| crystal | space group | system | theory | remark | result | lab value |
|---|---|---|---|---|---|---|
| TiTa8AlC6 | P-6m2 | - | GGA-PBE | - | DOS within ~0.4 eV of EF 0.453 states/eV per atom; spin polarisation in the vicinity of the Fermi level 2.82 %; largest single-site spin moment (m_max) 0.179 μB | - |
| ordered Ga1.5Al0.5NAs | P3m1 | at 5 GPa | GGA-PBE | - | DOS within ~0.2 eV of EF 0.139 states/eV per atom | - |
| Ta2VOs | Fm-3m | - | PET-OMat-S (machine-learned potential) | - | polycrystalline longitudinal elastic wave velocity vl 4.824 km s⁻¹; aggregate shear-wave velocity VS 2.440 km s⁻¹; Debye temperature derived from elastic moduli 323.8 K | - |
| LiAuSb | P4/nmm | - | GGA-PBEsol | doubtful: it includes the strain energy of another functional's geometry | energy relative to the F-43m ordering 123.3 meV per atom | - |
| rock-salt AgBr | - | - | r²SCAN | - | theoretical Eg^dir 3.184 eV | AgBr (phase not stated): smallest direct gap = 4.44 eV (4.2 K, exciton peak plus binding energy, optical absorption) |
| HfZr2C2N | P3m1 | - | PET-OMAD-S (machine-learned potential) | - | shear modulus (VRH average) 158.7 GPa; Young's modulus E in the Hill approximation 387.0 GPa; C11 433.5 GPa; C12 120.2 GPa; C13 138.4 GPa; C33 406.8 GPa | - |
| sulvanite-type Cu3TaSe4 | P-43m | - | GGA-PBE | without LO-TO splitting | highest-frequency Γ mode without LO–TO splitting 270 cm^-1 | - |
| Rh3Ag3Sb2 | P4mm | - | GGA-PBE | doubtful: it includes the strain energy of another functional's geometry | formation energy from the elements -0.03 eV atom⁻¹ | - |
| CrGaS2Cl2 | Pmm2 | - | HSEsol | - | net magnetization 0.50 Bohr magnetons per atom | - |
| ordered Sn0.5Ge1.5SiN4 | Pm | +0.5% biaxial strain in the (001) plane | PET-OMat-S (machine-learned potential) | - | volume 12.6 Å3/atom | - |
| Zr2Ti2VN5 | R-3m | -1.6% biaxial strain in the (0001) plane | GGA-PBEsol | - | a-axis lattice constant 3.013 Å; lattice constant c 37.93 Å; volumetric mass density 6.669 g/cm^3; ⟨dNN⟩ 2.132 Å; smallest first-neighbour distance of vanadium 2.081 Å; distance from V to its farthest first-shell neighbor 2.081 Å | - |
| ordered Ta0.4Nb0.6N | C2/m | at 16 GPa | r²SCAN | - | theoretical VBM–CBM gap 0.00 eV | - |
| rhombohedral WS2 | - | -1% uniaxial strain along [0001] | DFT-LDA | - | effective mass of electrons 0.50 m₀ | - |
| ordered Ba0.5Sr0.5ZrO3 | P4/mmm | +1.5% biaxial strain in the (001) plane | PBE0@PBE | - | theoretical VBM–CBM gap 5.66 eV | - |
| Si2CGe | R3m | - | r²SCAN | - | N(EF) 0.161 states/eV per atom; average Fermi velocity 6.398 10⁵ m/s | - |
| Sn6S5Se | P-3m1 | - | MACE-MPA-0 (machine-learned potential) | - | shear modulus (VRH average) 20.47 GPa; Young's modulus E in the Hill approximation 54.68 GPa; C11 81.39 GPa; C12 37.09 GPa; C13 47.80 GPa; C33 71.67 GPa | - |